Simulation summary

tetragonal GaInAg<sub>2</sub>Se<sub>4</sub> (#121) by r²SCAN -> formation energy -0.52 eV atom⁻¹
In2Ga4AsP3Bi2 (C2) by PET-OMAD-S (machine-learned potential) -> formation energy -0.13 eV atom⁻¹
trigonal Ga<sub>5</sub>InAs<sub>6</sub> (#156) by LDA (remark: doubtful: it includes the strain energy of another functional's geometry) -> formation energy -0.28 eV atom⁻¹
monoclinic AgBO<sub>2</sub> (#15) by r2SCAN+rVV10 -> formation energy -1.65 eV atom⁻¹
cubic CuZnIrTi (#216) by r2SCAN+SOC -> formation energy -0.32 eV atom⁻¹
trigonal Al<sub>2</sub>GaSb<sub>3</sub> (#157) by r²SCAN -> formation energy -0.25 eV atom⁻¹
Nb2Mo2CN2 (Imm2) by vdW-DF2 -> formation energy -0.47 eV atom⁻¹
cubic ZnNb<sub>3</sub> (#223) by GGA-PBEsol -> formation energy 0.00 eV atom⁻¹
Ba3Sc2ZrS9 (P-3m1) by GGA-PBEsol -> formation energy -1.81 eV atom⁻¹
KLi2BiS4 (I-42m) by r²SCAN -> formation energy -0.91 eV atom⁻¹
chalcopyrite TlCuTe<sub>2</sub> by LDA (remark: doubtful: it includes the strain energy of another functional's geometry) -> formation energy -0.06 eV atom⁻¹ [observed: TlCuTe2 (phase not stated): formation enthalpy = -72.6 kJ/mol (298 K, EMF)]
hexagonal Ti<sub>6</sub>BP<sub>2</sub> (#189) by OFR2 -> formation energy -0.98 eV atom⁻¹
monoclinic Zn<sub>2</sub>CdS<sub>3</sub> (#9) by LDA (remark: doubtful: it includes the strain energy of another functional's geometry) -> formation energy -0.79 eV atom⁻¹
orthorhombic Al<sub>3</sub>Co<sub>6</sub>Cr<sub>2</sub>V (#71) by LDA (remark: doubtful: it includes the strain energy of another functional's geometry) -> formation energy -0.30 eV atom⁻¹
trigonal Pb<sub>2</sub>SiGe<sub>3</sub> (#156) by r2SCAN+rVV10 (remark: doubtful: it includes the strain energy of another functional's geometry) -> formation energy 0.28 eV atom⁻¹
ZrIrBi (F-43m) by PET-OMAD-S (machine-learned potential) -> formation energy -0.63 eV atom⁻¹